Computed values

Within r2SCAN-L, an atomically thin sheet of SnZnSe$_{2}$ (space group P6$_{3}$mc, no. 186) (3-layer slab) (remark: doubtful) is found to have an electron affinity (EA) of 6.19 eV. $\mathrm{Ba_{Cs}}$ (site 1 of 2) in Cs$_{3}$RhF$_{6}$ (space group R-3, no. 148) (sublattice concentration 1/9) was studied in SOGGA11 (remark: doubtful), where its substitution energy E$_{sub}$ equals -0.95 eV.